DFT results

According to GGA-PBEsol, Ga4B3Sb7 [R3m, rhombohedral] has a density of states within about 0.4 eV of the Fermi energy of 0.090 states/eV per atom, a VRH shear modulus G of 40.66 GPa, an E_Hill of 101.2 GPa, an elastic stiffness coefficient c11 of 117.5 GPa, an elastic stiffness coefficient c12 of 38.02 GPa and an elastic stiffness coefficient c13 of 33.22 GPa.

At the r2SCAN+D3(BJ)+SOC level, ZrScPd4Zn6 [I4mm] shows a density of states within about 0.4 eV of the Fermi energy of 0.507 states/eV per atom.

According to r²SCAN, Pd2Ge [P4/nmm] has a density of states within about 0.4 eV of the Fermi energy of 0.198 states/eV per atom and a highest zone-center phonon frequency of the computed cell of 277.4 cm⁻¹.

At the LDA level, rock-salt TiN [Fm-3m] shows a density of states within about 0.4 eV of the Fermi energy of 0.398 states/eV per atom.